First-principles data

Mg2KCsSbAs in Imm2, #44 was studied in PET-MAD-S 1.6 (machine-learned potential), where its volume equals 32.2 Å³/atom.
SrCaCu4O4 in I-4m2 was studied in DFT-r2SCAN, where its volume equals 13.9 Å³/atom.
Within DFT-PBEsol, RhGe4 in P3_121, #152 is found to have a volume of 17.2 Å³/atom.
Within DFT-r2SCAN, Al4PdNi3 in R3, #146 is found to have a volume of 12.6 Å³/atom.